crystal & space group & system & theory & remark & ΔE$_f$ [eV/atom] \\
\hline
InGaPSb & Pmm2 & - & revPBE+D3(BJ) & doubtful: it includes the strain energy of another functional's geometry & -0.06 \\
NiCuAl & P3m1 & - & RPBE & doubtful: it includes the strain energy of another functional's geometry & -0.13 \\
ordered Ta$_{0.5}$Nb$_{0.5}$As$_{0.5}$P$_{0.5}$ & Cm & 1 + 1 superlattice & WC & doubtful: it includes the strain energy of another functional's geometry & -0.84 \\
Sn2S2TeSe & P3m1 & 1 + 1 superlattice & PBE+D3(BJ) & - & -0.34 \\